DFT results

Within PET-OMat-S (machine-learned potential), LaAgMoWO8 (I-4) is found to have a V/N of 14.6 Å3/atom.
In substituting for Ti in Ti3Pt (Pm-3n) (1 in 24) was studied in r²SCAN+SOC, where its substitution energy equals 0.53 eV.
Cr7V (100) (I4/mmm) (4.0 Å thick film) was studied in r²SCAN+rVV10, where its electronic density of states near the Fermi level (within about 0.2 eV) equals 1.230 states/eV per atom.
The (100) surface of V4Pd (Fmmm) (10.7 Å film) was studied in DFT-PBEsol, where its surface formation energy equals 2.64 J/m2.
Within HSE12s, Al5GaLa2 (Amm2) is found to have a V/N of 22.2 Å3/atom.
Within hybrid DFT (HSE06), AuMg2Y (010) (Cmcm) (15.2 Å thick film) (remark: doubtful: it includes the strain energy of another functional's geometry) is found to have a surface formation energy of 0.99 J/m2.
Mo3V3W2 (Immm) was studied in DFT-PBEsol, where its Debye temperature from elastic wave velocities equals 409.1 K.
A neutral V_N center (site 1 of 5) in Al3Ga2N5 (R3m) (40-atom host supercell) was studied in r²SCAN+D3(BJ) (remark: doubtful), where its total spin moment m_s of the cell equals 0.125 μ_B and its maximum atom-resolved spin moment equals 0.008 μ_B.
K2PbSnAs2 (P3m1) was studied in r²SCAN+rVV10+SOC, where its calculated VBM–CBM gap equals 0.42 eV.
The (110) surface of Pd2NiAu (P4/mmm) (7.9 Å film) was studied in DFT (r2SCAN), where its mean nearest-neighbour (NN) spacing equals 2.592 Å, its separation of the film's two opposite outermost atomic planes equals 6.150 Å and its min. internuclear distance equals 2.478 Å.
Te8V9 (P1) was studied in DFT-PBEsol, where its formation energy from the elements equals -0.34 eV per atom.
AlMgY (P-62m) was studied in DFT (r2SCAN), where its electronic density of states near the Fermi level (within about 0.2 eV) equals 0.220 states/eV per atom.
Within r²SCAN+SOC, a neutral Pd_i center in In2Pd (I4/mcm) (24-atom host supercell) is found to have an electronic density of states near the Fermi level (within about 0.4 eV) of 0.392 states/eV per atom.
An atomically thin sheet of PdPtSe4 (C2/m) (layer count 2) was studied in DFT (LDA), where its work function Φ equals 5.11 eV.
Within DFT-PBEsol, Al3Fe2Ru (P4/mmm) is found to have a c13 of 155.2 GPa, a c33 of 297.9 GPa, a c44 of 141.2 GPa, a maximum atom-resolved spin moment of 0.834 μ_B, a Hill-averaged Poisson ratio of 0.261 and a polycrystalline P-wave velocity of 7.084 km/s.
Within DFT (r2SCAN), SSb4Sc5 (100) (I4/mmm) (8.1 Å thick film) is found to have a work function Φ of 3.94 eV.
Zr4BTe4 (C2/m) was studied in DFT-PBEsol, where its V/N equals 23.4 Å3/atom.
A Bi_Mg center in Cd2HgMgS4 (Pm) (1-in-4 replacement) was studied in DFT (r2SCAN), where its a equals 6.788 Å, its length of lattice vector b equals 4.234 Å, its c-axis lattice parameter equals 7.131 Å, its average bond length at the dopant site (4 nearest neighbors) equals 2.715 Å and its relative change in mean atomic volume equals 3.119 %.
Within PET-MAD-S 1.6 (machine-learned potential), a Pd_Al center (next to 5 Al and 6 Cu) in eta2-AlCu (C2/m) (1-in-15 replacement) is found to have a substitution energy of -0.33 eV.
HfNiP2 (P4/nmm) was studied in r²SCAN+SOC (remark: doubtful: the average over energy may be far from the value at the Fermi level itself, and can even change the other way), where its electronic density of states near the Fermi level (within about 0.4 eV) equals 0.479 states/eV per atom.
Within PET-OMat-S (machine-learned potential), BaIr (R-3m) is found to have a formation energy from the elements of -0.22 eV per atom.
The (010) surface of Cs2Sb (Pnma) (9.5 Å film) was studied in HISS (remark: doubtful: the gap is so narrow that the bands may be crossed or inverted), where its calculated VBM–CBM gap equals 0.13 eV.
Within HISS, a (11-20) surface slab of MgO6Ti3 (~8 Å thick, indexed on the ordered crystal's axes) is found to have a VBM depth below vacuum of 4.71 eV.
A P_O center (site 4 of 4) in GeHf2O8Sn (Cmm2) (1-in-32 replacement) was studied in DFT (r2SCAN), where its total spin moment m_s of the cell equals 1 μ_B and its maximum atom-resolved spin moment equals 0.493 μ_B.